Computed values

Task: estimate the DFT (r2SCAN) result for monoclinic bismuth titanate(100).
Answer: surface energy σ 0.9 J/m^2

Task: estimate the DFT (r2SCAN) result for Na3SeF(110) in Pm-3m (remark: may be polar).
Answer: surface energy σ 1.2 J/m^2

Q: What does r²SCAN+U+rVV10 give for the (100) surface of Cs2Y2Ti3O10 in P21/c?
A: The surface energy σ is 0.2 J/m^2.

Task: estimate the DFT (r2SCAN) result for Th3Sr2Si3C(20-21) in P63/mcm.
Answer: surface energy σ 0.9 J/m^2

Q: What does DFT (r2SCAN) give for the (010) surface of W4CoNiB4 in Pmmm (no spin)?
A: The surface energy σ is 3.4 J/m^2.

Task: estimate the r²SCAN+rVV10 result for Y2La2CsTe5(0001) in R-3m (alt. termination).
Answer: surface energy σ 0.6 J/m^2

Task: estimate the DFT (r2SCAN) result for the (111) surface of SrLaRu2O6 in Pmn21.
Answer: surface energy σ 1.5 J/m^2

Task: estimate the DFT (r2SCAN) result for Hf7AsO16(001) in P1 (remark: may be polar).
Answer: surface energy σ 1.4 J/m^2